Calculated properties

formula & space group & system & theory & volume per atom [Å3/atom] \\
\hline
In2AgMnTe4 & No. 121 & +3% (001) biaxial strain & PET-OMat-S (machine-learned potential) & 35.7 \\